## Na3LiInVO6 [P1]
DFT-PBEsol results
Na–neighbour distance averaged over the 4 closest atoms: 2.344 Å